[ωB97X-D3(BJ)] gaseous HfH2F, name: fluorodihydridohafnium (remark: a structure keeps a stray imaginary mode): distance from central Hf to ligand H = 1.879 Å, d(Hf–F) = 1.901 Å, angle subtended at Hf by F and H = 119 deg, hydrogen–hafnium–hydrogen angle = 121 deg